At the DFT-HSE06 level, Cu2HfBr6 (R-3) shows a calculated E_g^dir of 3.31 eV. According to DFT-r2SCAN, La3Ru7B2 (R-3m) has a magnetization M of 0.21 Bohr magnetons per atom. According to r2SCAN+rVV10, the HgInGaS4 (100) surface (I-4) has an electron affinity χ from a semilocal functional of 5.29 eV and a semilocal IP of 7.06 eV. According to DFT-r2SCAN, PaOs3B (Pm-3m) has a magnetization M of 0.00 Bohr magnetons per atom. At the DFT-HSE06 level, Cd2SF2 (P-3m1) shows a calculated E_g^dir of 2.24 eV. At the r2SCAN+rVV10 level, Tl7Sm6GaSe14 (R-3) shows a cell volume per atom of 29.0 Å3/atom. According to DFT-r2SCAN, Ba3Tb8HgPd4O20 (I4/m) has a cell volume per atom of 13.9 Å3/atom. According to DFT-r2SCAN, interstitial H in ScMg3 (P63/mmc) has an E_b of one added H atom of 0.60 eV, a partial atomic volume of a single added H atom of 2.5 Å3 and a change in total magnetic moment of the cell on adding one H atom of 0.00 Bohr magnetons. According to DFT (LDA), ZrTi4Te4 (I4/m) has a magnetization M of 0.00 Bohr magnetons per atom. At the DFT-PBE level, the (100) surface of B2 LaMg (Pm-3m) shows a specific surface energy of 0.83 J/m². According to DFT-PBE, Sr2Y2Cu13 (R-3m) has a crystal density of 5.71 g/cc, an E_coh of 3.49 eV/atom and a DOS at E_F of 0.60 per eV per atom. According to DFT-r2SCAN, perovskite RbCaH3 has a crystal density of 2.32 g/cc, a formation energy ΔE_cp relative to the most competing phases of 9 meV/atom and an E_coh of 2.46 eV/atom. According to r2SCAN+rVV10, Tl3AlF6 (C2/m) has a cell volume per atom of 16.7 Å3/atom. At the DFT-r2SCAN level, PaRu3Be (Pm-3m) (without spin polarization) shows a crystal density of 12.14 g/cc, an E_coh of 6.17 eV/atom and a DOS at E_F of 0.522 per eV per atom. At the DFT-r2SCAN level, BaNiSi (Pnma) shows a ΔE_f of -0.53 eV/atom. According to r2SCAN+rVV10, the TiMoN2 (10-14) surface (R-3m) has a WF of 3.16 eV. According to HSE06+D3, MgIn2Te2O10 (P42/mnm) has a calculated bandgap of 2.95 eV. According to DFT-r2SCAN, the K3W2Co4As6 (001) surface (C2/m) has a specific surface energy of 0.46 J/m². According to DFT-HSE06, CsPbBr3 (R-3) has a calculated bandgap of 4.26 eV. At the DFT code (PBEsol) level, GaN: GaN with 1 F, 1 N and 1 Si added, and 1 Ga removed, structure dc94a6 shows an energy relative to the initial configuration of -1.22 eV. According to VASP (PBE+U), Mo(100)|ZnO|MnO|CaO has a work function of 1.51 eV, an ordering energy of 35.7 meV, a film force per unit width of -9.37 N/m and an ideal work of separation of 3.09 J/m². According to DFT-PBE, LiMgHf2Si2 (P-4m2) has a cell volume per atom of 17.3 Å3/atom. According to DFT-r2SCAN, Hg2GeO4 (Fddd) has a calculated bandgap of 1.58 eV. According to DFT-r2SCAN, the K7LiSc8Cl16F16 (10-1) surface (C2) (remark: perhaps lowered by a distortion) has a specific surface energy of 0.50 J/m².